First-principles data

- free pair of neutral nickel and palladium atoms, lowest electronic state found, spin-unrestricted: scalar-relativistic r2SCAN mean-square total spin ⟨S²⟩ at a distance of 0.7 Å 0.00, mean-square total spin ⟨S²⟩ at a distance of 0.8 Å 0.00, mean-square total spin ⟨S²⟩ at a distance of 0.9 Å 0.00, mean-square total spin ⟨S²⟩ at a distance of 1 Å 0.00, mean-square total spin ⟨S²⟩ at a distance of 1.1 Å 0.30, mean-square total spin ⟨S²⟩ at a distance of 1.2 Å 0.21
- free pair of neutral chromium and molybdenum atoms, lowest electronic state found, spin-unrestricted: scalar-relativistic r2SCAN mean-square total spin ⟨S²⟩ at a distance of 1.2 Å 0.21, mean-square total spin ⟨S²⟩ at a distance of 1.3 Å 0.27, mean-square total spin ⟨S²⟩ at a distance of 1.4 Å 0.26, mean-square total spin ⟨S²⟩ at a distance of 1.5 Å 0.22, mean-square total spin ⟨S²⟩ at a distance of 1.6 Å 0.70, mean-square total spin ⟨S²⟩ at a distance of 1.8 Å 2.13
- free pair of neutral beryllium and carbon atoms, lowest electronic state found, spin-unrestricted: scalar-relativistic r2SCAN mean-square total spin ⟨S²⟩ at a distance of 1.2 Å 2.01, mean-square total spin ⟨S²⟩ at a distance of 1.3 Å 6.00, mean-square total spin ⟨S²⟩ at a distance of 1.4 Å 6.00
- free pair of neutral fluorine and molybdenum atoms, lowest electronic state found, spin-unrestricted: scalar-relativistic r2SCAN mean-square total spin ⟨S²⟩ at a distance of 0.5 Å 0.75, mean-square total spin ⟨S²⟩ at a distance of 0.6 Å 0.75, mean-square total spin ⟨S²⟩ at a distance of 0.7 Å 0.75, mean-square total spin ⟨S²⟩ at a distance of 0.8 Å 0.75, mean-square total spin ⟨S²⟩ at a distance of 0.9 Å 0.75, mean-square total spin ⟨S²⟩ at a distance of 1 Å 0.75